{"formula": "Ni2Al3", "sg": "P-3m1", "case": "V_Ni–C complex", "xc": "r²SCAN+rVV10 on rescaled r²SCAN geometries", "remark": "not checked against measurements", "log10 of the vacancy concentration per host atom required to trap 50% of the C at 100 °C": -15.7, "log10 of the vacancy concentration per host atom required to trap 50% of the C at 400 °C": -8.6, "log10 of the vacancy concentration per host atom required to trap 50% of the C at 800 °C": -5.4}
{"formula": "molybdenum mononitride", "sg": "Pnma", "case": "V_Mo–C complex", "xc": "PBEsol on rescaled r²SCAN geometries", "remark": "not checked against measurements", "log10 of the vacancy concentration per host atom required to trap 50% of the C at 100 °C": -11.0, "log10 of the vacancy concentration per host atom required to trap 50% of the C at 400 °C": -6.0, "log10 of the vacancy concentration per host atom required to trap 50% of the C at 800 °C": -3.6}